According to BLYP, trigonal Na$_2$PdNiH$_6$ [P$\bar{3}$m1, No. 164] has a calculated band gap of 0.00 eV.